[rev-vdW-DF2] dissociation step *Al(C2H5)Cl → *AlCl + *C2H5 on the (110) facet of IrAl terminated by both Al and Ir (remark: this method missed its lab check): forward activation barrier from the adsorbed reactant = 0.60 eV
[scalar-relativistic r²SCAN] an isolated pair of neutral N and Te atoms, lowest electronic state found, classical scattering by the repulsive part of the potential, Te striking N at rest, by laboratory energy (remark: not checked against measurements): nuclear stopping cross section at 1011 eV = 560 eV Å², nuclear stopping cross section at 3033 eV = 964 eV Å², nuclear stopping cross section at 10110 eV = 1540 eV Å², nuclear stopping cross section at 30329 eV = 2050 eV Å²
[PBEsol ΔSCF on r²SCAN+rVV10 geometries] bare Cu(111), Sb atom (bonded to 3 Cu of the surface) of reacted SbCl3 (split into Sb (on Cu) and 3 × Cl (on Cu)), coverage 1.14 per nm² (remark: its lab check passed, but had no case like this; its calibration, in a metal, may not carry over; other products may be lower): Sb 3d5/2 core-electron binding energy (CEBE) from E_F on a scale anchored to one measured line = 527.19 eV
[DD-PBE0 on HSE06 geometries] monoclinic Ga2O3, Mn_Ga, charge 0, spin 2, on the Ga site with 6 O at a mean 2.00 Å, about C1 symmetry, nucleus: Ga with 4 O at 1.81 to 1.87 Å, 3.35 Å from the atom with the most spin: ⁶⁹Ga nuclear quadrupole coupling eQV_zz/h = -17.2 MHz, net spin within the atom's Voronoi cell = 0.004 electrons
[DFT (r2SCAN)] Ti at the (11-24)[1-100] symmetric tilt grain boundary in hcp Ru, substituting for Ru, 3.1 solute atoms per nm²: shortest Ti-Ru contact = 2.75 angstrom, Bader charge on the titanium solute = 1.45 e, additional expansion perpendicular to the boundary plane vs. the clean boundary = 0.06 angstrom
[binary-encounter-Bethe (BEB) theory on Hartree-Fock orbitals with an ωB97M-V threshold] gaseous MnO2F, name: fluorodioxomanganese (remark: not checked against measurements; its ionization threshold is unsure; Hartree-Fock's electronic state may differ from DFT's; a ground state's spin is unsure): maximum total electron-impact ionization cross section = 5.81 Å², incident electron energy at maximum ionization cross section = 120 eV
[HSE06 at r²SCAN's lattice] monoclinic HfO2, Si_Hf-V_O pair, C1-symmetric defect at the 3-fold O site, q = 0: average distance between the defect Si atom and 2 neighboring O atoms = 1.711 angstrom
[LAK on r²SCAN geometries] amorphous InGaZnO4 of low density (5.53 g/cm³), In atom (neighbours O at 2.10, 2.13, 2.19, 2.22, 2.26 and 2.27 Å; nearest metal Zn at 3.06 Å; 4.82 Å from the defect) at an O vacancy (charge +1; the missing O was bonded to 3 In and 1 Ga; nearest metals Ga at 1.8 Å, In at 2.3 Å, In at 2.5 Å, In at 2.7 Å and Ga at 3.3 Å) (remark: a learned potential made the glass; this form is never the stable one in HSE06): s-channel spin population in the atom's projector augmented-wave sphere = 0.003 electrons, spin-up minus spin-down p occupancy of the atom's PAW sphere = 0.003 electrons, d contribution to the atomic spin moment inside the PAW sphere = 0.001 electrons
[LAK on r²SCAN geometries] ZnO (hexagonal, P63mc) with 2.78% Br occupancy on the O site (1.2×10²¹ cm⁻³), periodic charge-neutral doping, pristine r2SCAN lattice constants, SOC not included (remark: not checked against measurements): calculated intrinsic band gap of the host material = 1.465 eV
[transition-state theory on rev-vdW-DF2//r²SCAN+rVV10] amorphous SiO2 with 4.1 OH per nm², tricarbonyl(trimethylenemethane)ruthenium adsorbed, 1.45 nm² cell (remark: not checked against measurements; one patch of a glass that a learned potential made; the reference surface relaxed to a lower form; the slab has a lower form): Arrhenius activation energy for molecular desorption (250 °C) = 0.61 eV, 150 °C rate constant for desorption as the intact molecule, as log10(k/s⁻¹) = 10.3, 250 °C rate constant for desorption as the intact molecule, as log10(k/s⁻¹) = 11.7, 350 °C rate constant for desorption as the intact molecule, as log10(k/s⁻¹) = 12.7
[DFT (r2SCAN)] AlAs, K_Al: number of unpaired electrons in the +1 charge state = 1, number of unpaired electrons in the 0 charge state = 0.0, number of unpaired electrons in the -1 charge state = 1, number of unpaired electrons in the -2 charge state = 0.0, local magnetic moment on the K atom in charge state +1, within its PAW sphere = 0.02 μB
[DFT (r2SCAN)] BCC Mo(110)/FCC Cu(111) contact with 7.8 × 10¹⁴ atoms/cm² of interfacial oxygen, layers listed bottom to top, 11:14 commensurate supercell, up to 1.7% strain, close-packed directions misaligned by 4° between successive crystals (remark: an idealized interface): areal Bader charge density of the O = -8.8 e/nm²
[r²SCAN+rVV10//rev-vdW-DF2] Mo(PF3)3(a) → Mo(PF3)2(a) + PF3(a) at the Si-terminated MoSi2(112) surface, tetragonal polymorph (remark: the same calculation in rev-vdW-DF2 missed its lab check): forward activation barrier from the adsorbed reactant = 1.10 eV
[rev-vdW-DF2] Rh(cyclo[CCHCHCHCH])(cod)* → Rh(cod)* + cyclo[CCHCHCHCH]* on Rh(211), cod: 1,5-cyclooctadiene (remark: this method missed its lab check; no saddle, and the path may rise further): proposed-path barrier height above the adsorbed initial state = 0.54 eV
[RPBE + transition-state theory with r²SCAN vibrations] Al2Ti (Cmmm, #65), substitutional Al on the Ti sublattice paired with a single Ti vacancy, cell chosen so that a < b (remark: the same calculation in r2SCAN missed its lab check on diffusion in compounds; uses lower magnetic states in which it wasn't relaxed): log10(D_defect,c / cm² s⁻¹) at 300 °C = -25.3
[ωB97M-V//ωB97X-D3(BJ)] gas-phase NH3⁺ formation via e⁻ + TiCl2(NH3) → TiCl2 + NH3⁺ + 2e⁻ (remark: not checked against measurements): thermodynamic threshold (T = 0 K) = 11.38 eV
[RPBE on r²SCAN geometries] interstitial Ru in amorphous W4N, largest interstitial voids as initial sites, relaxed, arithmetic mean over sites (remark: not checked against measurements; a learned potential made the glass): solution energy referenced to bulk Ru = 1.02 eV
[HISS] an O vacancy near the interface of La-doped HfO2/SiO2 on Si(001), 1.8 Å into the amorphous HfO2 from interface 2, the first interface of SiO2 with HfO2, total charge +1, reaction: H in the O vacancy → the vacancy + H on a nearby anion (remark: one path at one site in one model; not checked against measurements): E_a,fwd = 3.33 eV
[B3LYP-D4/C-PCM with no outer waters] [Zn(C2H7O7P2)(H2O)4]+ in aqueous media, octahedral, singlet, ligand bound by 2 phosphoryl O, protonated at alcohol O and phosphoryl O ×3; ligand, in any protonation state: 1-hydroxyethane-1,1-diphosphonate: bond distance d(O–H) for the H with the most positive atomic charge = 0.976 angstrom, zero-point energy = 572.0 kJ mol⁻¹, ligancy of Zn = 6
[RPBE//rev-vdW-DF2] elementary step Mo(CH2CHCHCH2)2* + * → Mo(CH2CHCHCH2)* + CH2CHCHCH2* on Mo(110) (remark: the barrier may be too low, as DFT didn't follow the whole path; the barrier may be far too high, as the path may not begin at the reactant's lowest pose): forward activation barrier from the adsorbed reactant = 0.92 eV
[r²SCAN-D4 on a saddle from the learned potential OrbMol-v2] gas-phase ligand exchange WH2Cp2 + AlCl3 → WH2CpCl + AlCpCl2 (remark: not checked against measurements; DFT didn't confirm this saddle): electronic energy of the transition structure in step 2 of the 2-step singlet mechanism referenced to the isolated reactants = 108.5 kJ mol⁻¹
[HSE06 (relaxed in HSE06) + transition-state theory with r²SCAN prefactors] amorphous indium gallium oxide (In:Ga = 1:5 in atomic ratio) with interstitial hydrogen, 180-atom cell, configuration 4 (remark: a learned potential made the glass; the activation energy is too high, to judge by measurements): log10 of the defect diffusion coefficient in cm²/s at 100 °C, with the Fermi level at the CBM and trapping at charge -1 = -18.8, log10 of the defect diffusion coefficient in cm²/s at 200 °C, with the Fermi level at the CBM and trapping at charge -1 = -15.0, log10 of the defect diffusion coefficient in cm²/s at 300 °C, with the Fermi level at the CBM and trapping at charge -1 = -12.6, log10 of the defect diffusion coefficient in cm²/s at 400 °C, with the Fermi level at the CBM and trapping at charge -1 = -10.9
[r²SCAN+rVV10 with PBEsol's Born charges and ε∞] rutile TiO2 with 2 Al for Ti and 1 O vacancy in 8 formula units, lowest arrangement found, (110) film at -1% biaxial strain, space group Cm, the ideal rutile cell's axes a ≤ b, single domain at 0 K and fixed strain (remark: this method missed its lab check; undoped rutile TiO2 comes out much too soft): average static dielectric constant = 32.4, out-of-plane static dielectric constant = 27.1, a-axis static dielectric constant = 25.2, static permittivity ε_b = 25.2, static ε_r along c = 46.6
[DFT (r2SCAN)] NiAl (Pm-3m), Cu on Ni's site: relaxation volume V_rel calculated with a supercell of 216 lattice sites = 2.0 Å^3, d_min(defect–Al) = 2.51 angstrom, net atomic charge of the Cu defect atom from Bader analysis = -1.46 e
[DFT (r2SCAN)] amorphous mixed oxide of indium, gallium and zinc in the atomic proportions 1:3:2, 17 non-hydroxyl O atoms (those within 4 Å of the defect) at an O vacancy holding two H (charge +2; as one H on metal and a hydroxyl; the missing O was bonded to 2 Ga and 1 Zn; nearest metals Ga at 1.9 Å, Ga at 2.0 Å, Zn at 2.9 Å, Ga at 3.3 Å and Ga at 3.3 Å) (remark: not checked against measurements; a learned potential made the glass; without the cell's charged background, about 0.2 eV higher per unit of positive charge): average initial-state O 1s BE shift vs. the same atoms in the defect-free cell = 0.34 eV
[RPBE-D3//r²SCAN+rVV10] Ti(OiPr)4 adsorbed on a free monolayer of MoS2, with one top S in 16 missing, non-dissociative adsorption, θ = 0.72 nm⁻² (remark: not checked against measurements): adsorption energy, negative when adsorption is favourable = -1.12 eV
[HSE06 on r²SCAN+rVV10 geometries] cubic rocksalt (B1) AlN with 50% gallium substitution on the cation sublattice, fully relaxed Al24Ga24N48 supercell, one special quasi-random structure (remark: this method missed its lab check): calculated bandgap (counting any defect levels) = 3.44 eV
[ωB97M-V//ωB97X-D3(BJ)] gas-phase reaction Hf(N(CH3)2)3Cp + cyclo[CH2SiH2CH2SiH2] → Hf(CH2SiH2CH2SiH2N(CH3)2)(N(CH3)2)2Cp, second reactant: a molecular model of a carbosilane ring of two Si; surface modeled: a low-k organosilicate (remark: another of the model's groups binds in the highest saddle, which may lie too low): Eckart tunneling coefficient of the highest-lying transition state at 100 °C = 1, Eckart tunneling coefficient of the highest-lying transition state at 200 °C = 1, Eckart tunneling coefficient of the highest-lying transition state at 300 °C = 1, Eckart tunneling coefficient of the highest-lying transition state at 400 °C = 1
[r²SCAN-D4/SMD//B3LYP-D4 with no outer waters] the aqueous equilibrium [Cr(H2O)6]³⁺ + C4H4O6²⁻ ⇌ [Cr(C4H4O6)(H2O)4]⁺ + 2 H2O, ligand, in any protonation state: L-tartrate (remark: the same calculation in ωB97M-V/SMD missed its lab check; the method's mean absolute error on like measurements is 8.8 log units): log stability constant (log₁₀ K) at 25 °C = 23.9
[DFT (r2SCAN)] Ta (Im-3m), interstitial H, 108-site supercell (remark: not checked against measurements): E_f(off-center H_Ta) − E_f(this site), with any replaced atom at its bulk chemical potential = 2.81 eV
[DFT (r2SCAN)] rhombohedral perovskite LaAlO3, vacancy-mediated N diffusion on the O sublattice, path: the lowest for long-range travel, charge +1 (remark: rough, as the host's stress is far from linear; a rival form or path lies close; an unconfirmed saddle; not checked against measurements): migration energy E_m at ΔV/V_0 = -1.5% (hydrostatic) = 1.327 eV, migration energy E_m at ΔV/V_0 = +1.5% (hydrostatic) = 1.183 eV, migration energy at +2% biaxial strain in the (001) plane = 1.066 eV, minimum hopping barrier among orientations at ε = -1% under uniaxial stress σ ∥ [100] = 1.289 eV
[r²SCAN+rVV10] one Na atom on free-standing graphene with a six-atom hole (one ring) whose 6 rim atoms are replaced by O, where it lands, in a periodic sheet of 66 atoms: WF, atom side = 3.06 eV